At the PBEsol level, RbKLaYO4 in P2/m shows an average electron effective mass of 0.66 mₑ.